DFT results

We ran r2SCAN on FeScGaAlN4 (space group I4/mmm) and found that its average volume per atom is 9.8 A^3/atom. When CdMoS2 (space group #187) is calculated with r2SCAN, the average volume per atom is 20.4 A^3/atom. When CaCSbF (space group P21/c) is calculated with r2SCAN, the average volume per atom is 19.4 A^3/atom. When antiperovskite Mg3AsN (space group #221) is calculated with r2SCAN, the average volume per atom is 14.9 A^3/atom.